crystal  system  functional  remark  result
hydroxylated α-cristobalite SiO2(101) (single silanols, 4.9 OH/nm²)  band of the O-H stretch of weakly hydrogen-bonded OH bonded to Ru and Si (one mode per cell) at the reacting site after the step Ru(chd)(CO)3 → Ru(chd)(CO)2* + CO (chd = 1,3-cyclohexadiene), 1.6 nm² per periodic cell  r2SCAN+rVV10  the product may have lower forms  mean bond length ⟨r⟩ of the stretching bonds 0.970 Å; bond-projected interatomic force constant in Cartesian coordinates 46.3 eV/Å²; H-bond length d(H···O) 2.39 Å
OH-terminated amorphous InGaZnO4 (6.9 OH nm⁻²)  band of the O-H stretch of OH bonded to Ga and In (one mode per cell) at the reacting site before the step O-H* + ZnEt2 → O-ZnEt* + C2H6, 1.2 nm² per periodic cell  r2SCAN+rVV10  one small patch, and a learned potential made the glass  mean bond length ⟨r⟩ of the stretching bonds 0.962 Å; bond-projected interatomic force constant in Cartesian coordinates 49.8 eV/Å²
amorphous HfO2 with 6.7 OH per nm²  band of the antisymmetric Hf-O stretch of OH bonded to two Hf (one mode per cell) at the reacting site before the step O-H* + O-HfCl3* → (O)2HfCl2* + HCl (earlier: HfCl4 binds at O-H and loses Cl as HCl), 1.2 nm² cell  r2SCAN+rVV10  one small patch, and a learned potential made the glass  mean bond length ⟨r⟩ of the stretching bonds 2.122 Å; bond-projected interatomic force constant in Cartesian coordinates 8.2 eV/Å²; fraction of the band's vibrational character from the assigned motion 75 %
Si(100)-(2×1), with one H on each dimer atom  band of the Si-H stretch of SiH bonded to three Si (the lower in wavenumber of 2 such; one mode per cell) at the reacting site after the step Si-H* + Mo(NtBu)2(NMe2)2 → Si-Mo(NtBu)2(NMe2)* + HNMe2, 1.2 nm² cell  r2SCAN+rVV10  the product may have lower forms  mean bond length ⟨r⟩ of the stretching bonds 1.496 Å; bond-projected interatomic force constant in Cartesian coordinates 15.7 eV/Å²
Ru(0001) (clean)  band of the symmetric Si-C stretch of CH3 bonded to Ru and Si (one mode per cell) at the reacting site before the step SiMe3* → SiMe2* + Me* (earlier: SiMe3(NMe2) dissociates at its bond to NMe2), 1.0 nm² per periodic cell  PBEsol  -  mean bond length ⟨r⟩ of the stretching bonds 1.933 Å
β-Si3N4(0001) with 6.0 NH2 and 6.0 NH per nm²  band of the Si-N stretch of NH2 bonded to Si (mixed with the rock of CH3 bonded to Si; one mode per cell) at the reacting site after the step N-H* + SiMe3Cl → N-SiMe3* + HCl, 1.5 nm² cell  PBEsol  the product may have lower forms  mean bond length ⟨r⟩ of the stretching bonds 1.726 Å